binary-encounter-Bethe (BEB) theory on Hartree-Fock orbitals with an ωB97M-V threshold gives gaseous AlH(iPr) (name: hydrido(isopropyl)aluminium) (remark: not checked against measurements) a 8 eV total electron ionisation (EI) cross-section of 0.248 Å², a 10 eV total electron ionisation (EI) cross-section of 0.742 Å², a 12 eV total electron ionisation (EI) cross-section of 1.39 Å², a 15 eV total electron ionisation (EI) cross-section of 2.71 Å², a 20 eV total electron ionisation (EI) cross-section of 5.55 Å² and a 30 eV total electron ionisation (EI) cross-section of 9.31 Å².

LDA on r²SCAN+rVV10 geometries predicts that F in place of O at the 180° domain wall on (100) in tetragonal PbTiO3 (with a and b clamped to SrTiO3, charge +1, defect at (0, 0.5, 0.5) of the non-polar parent's cell, one defect per 65 Å² of wall, wall moving held flat) (remark: not checked against measurements; may not be converged with the cell's length) has an intrinsic domain-wall motion barrier (no defect) for the same wall area of 0.360 eV.

r²SCAN+rVV10//rev-vdW-DF2 gives CHCHCHCHCCC* dissociation to CCHCHCHCCC* + H* at the (110) surface of molybdenum (remark: not checked against measurements) a reaction energy relative to isolated adsorbed species, without coadsorbate interactions of -0.51 eV.

LDA on r²SCAN geometries predicts that slip by 1/2[1-10] on (111) in Pt in Fm-3m (remark: not checked against measurements) has an unstable stacking fault energy γ_usf with relaxation only normal to the slip plane of 574 mJ/m².

LDA predicts that a parallel bilayer of WS2 midway between AbA BcB and AbA CaC stacking (sites lettered from the bottom, anions in capitals) (remark: not checked against measurements) has an energy measured from that of the AbA BcB registry of 17.58 meV per unit cell and a perpendicular distance between facing atomic planes of neighbouring layers of 3.079 Å.

r2SCAN predicts that an In atom (bonded to 5 O; 2.80 Å from the defect) at interstitial H (charge +1; as a hydroxyl; nearest metals In at 2.5 Å, In at 2.6 Å, In at 2.8 Å, In at 2.9 Å and In at 2.9 Å) in a-InGaZnO (In:Ga:Zn = 10:1:1) (remark: not checked against measurements; a learned potential made the glass; the structure isn't a minimum in HSE06; includes a lasting rearrangement of the glass; without the cell's charged background, about 0.2 eV higher per unit of positive charge; with the core hole its sign may differ) has an initial-state In 1s binding energy relative to the average for indium in the defect-free film of 0.01 eV and an initial-state indium 1s core-electron binding energy minus that of the same atom without the defect of 0.09 eV.

transition-state theory on r²SCAN+rVV10 with PBEsol's prefactor gives a stepped Ta(110) surface with a single Cu adatom at a close-packed step (remark: this method missed its lab check on barriers; the program warned about an electronic state; the slab's magnetism may be an artefact) an adatom jump rate per path on the terrace at 25 °C of 3e+06 s⁻¹, an adatom jump rate per path on the terrace at 100 °C of 4.1e+07 s⁻¹, an adatom jump rate per path on the terrace at 250 °C of 8e+08 s⁻¹ and an adatom jump rate per path on the terrace at 400 °C of 4.2e+09 s⁻¹.

HSE06 on r²SCAN geometries predicts that C2/m β-Ga2O3 with 2.5% Zr substitution on the Ga sublattice (9.5×10²⁰ dopants/cm³) (periodic neutral impurity centers, 6 O in the first coordination shell, pristine r2SCAN lattice vectors, non-SOC calculation) (remark: not checked against measurements) has an Ω_cell × rms electron–dopant matrix element Mkk′ for k and k′ 0.67 Å⁻¹ apart at 1.19 eV from the band edge of 17 eV Å³.

r2SCAN gives a random fcc Ag0.75Cu0.25 alloy an average net Bader charge of Cu of 0.10 e and an average net Bader charge of Ag of -0.03 e.

optB88-vdW//r²SCAN+rVV10 predicts that pentakis(dimethylamido)tantalum adsorbed on a-Al2O3 (7.2 OH/nm²) (1.11 nm² supercell) (remark: not checked against measurements; crowded by its periodic images; includes a rearrangement of the surface; one patch of a glass that a learned potential made; the slab has a lower form) has a molecular adsorption energy (negative if bound) of -1.79 eV.

ωB97M-V//ωB97X-D3(BJ) gives the reaction HfO(OH)2(g) + e⁻ → HfO(OH)⁻(g) + OH(g) (remark: not checked against measurements) a thermochemical threshold Eth(0 K) of 3.63 eV.

r2SCAN gives the Σ13 (320)[001] symmetric tilt grain boundary in rock-salt ZrN a largest cavity radius, center to nearest nucleus of 2.28 Å.